First-principles data

PET-OMat-S+D3(BJ) (machine-learned potential) run on Si2AsP in Cm finished: Hill-averaged shear modulus GH = 31.43 GPa, Young's modulus E in the Hill approximation = 72.33 GPa, Poisson's ratio from the Hill-averaged bulk and shear moduli = 0.151
DFT (PBEsol) run on PdPtSTe in #25 finished: Hill-averaged shear modulus GH = 14.99 GPa, Young's modulus E in the Hill approximation = 42.80 GPa